Calculated properties

compound; symmetry; functional; remark; polycrystalline shear wave velocity [km s⁻¹]; θD from elastic constants [K]
titanium iridium rhodium antimonide Ti2IrRhSb2; P-4m2; GGA-PBEsol; -; 2.627; 329.7
ZnBeTeS; Cm; PET-OMAD-S (machine-learned potential); -; 2.776; 336.5
Ag3InGa2Te6; C2; SevenNet-0 (machine-learned potential); -; 1.377; 144.3
ZrMnPt intermetallic; P4/nmm; HSE06 hybrid DFT; not the ground state; 2.304; 292.0
CdSnGeZnO4; Pm; DFT-LDA; -; 2.321; 322.7
Sn3In3SrBa2H3; R3; PBE0+SOC; -; 2.211; 245.5
Hf2SnGeO8; I-4m2; GGA-PBEsol; -; 2.924; 424.4
strontium calcium magnesium telluride SrCaMgTe3; C2/c; GGA-PBEsol; -; 2.225; 234.1
ordered Zn0.25Hg0.75Se0.5S0.25Te0.25; Pm; PET-OMat-S (machine-learned potential); -; 1.427; 154.9
TiAg4TeS3; Cm; PET-OMat-S (machine-learned potential); -; 1.642; 189.3
Al2GaAs2Sb; I-4m2; GGA-PBEsol; -; 2.847; 322.8
ordered Cd0.5Zn0.5Sn0.5Ge0.5Se2; Pm; GGA-PBEsol; -; 1.553; 176.4
ordered Mo0.5W0.5Au5; C2/m; EAM (force field); -; 1.227; 160.6
Y2Si3Ge; C2221; PET-OMAD-S (machine-learned potential); -; 2.311; 288.6
BiGa2Co4Nb4Sb; I-4; PET-OMat-S (machine-learned potential); -; 2.872; 370.6
Fe2Co3Pt intermetallic; P4mm; GGA-PBEsol; doubtful: it relaxed to a cell whose proportions differ from the given one's by over 8%; 2.816; 414.4